When the reaction SnCl2(g) → SnCl2* (addition to dangling bonds; the Sn atom bridges the two sites) at neighbouring atoms of two dimers in one row (bare Si and bare Si) on clean Si(001)-2×1 (2.36 nm² cell) is calculated with r2SCAN+rVV10 (remark: its k-points omit Γ, so the gap may be too wide), the energy of the slab's highest occupied state with respect to vacuum prior to reaction is -5.35 eV and the vacuum-referenced LUMO level of the slab prior to the reaction is -4.77 eV. We ran r2SCAN+rVV10 on the etch step (*O)2SiF2 + HCl(g) + H2O(g) → (*O)SiClF2 + *OH + H2O(g) (HCl breaking the Si-O back bond, with H2O as the proton's relay) on α-quartz SiO2(0001) with 9.7 geminal silanols per nm² (1.44 nm² cell) and found that its energy of the highest occupied state of the initial slab, referenced to vacuum is -8.17 eV, its E_LUMO − E_vac of the slab before reaction is -1.95 eV, its highest occupied energy level of the slab relative to vacuum after the reaction step and removal of any gaseous product is -8.16 eV and its E_LUMO of the reacted slab (E_vac = 0, any gas product removed) is -1.90 eV. When an inhibitor layer of pentanenitrile (bound by BuCN + H* → C5H10N*) on amorphous HfO2 with 6.7 OH/nm² (0.8 molecules per nm² in a 1.19 nm² surface cell) is calculated with r2SCAN+rVV10 (remark: one patch of a glass that a learned potential made; this layer may not form), the energy of the highest occupied electronic state of the slab with respect to the vacuum level is -5.36 eV and the vacuum-referenced conduction band minimum (CBM) of the slab is -1.07 eV. We ran r2SCAN+rVV10 on the etch step (*N)2(*NH)Si(OH) + HF(g) → (*N)2SiF(OH)···*NH2 (HF adding across the Si-N back bond (to *NH)) on NH2/NH-terminated β-Si3N4(0001) (6.0 NH2/nm², 6.0 NH/nm²) (in-plane cell area of 1.50 nm²) and found that its energy of the highest occupied state of the initial slab, referenced to vacuum is -4.49 eV, its E_LUMO − E_vac of the slab before reaction is -0.58 eV and its dipole change Δμ per cell along the outward surface normal (adsorbed-product state minus starting surface) is 0.08 e Å.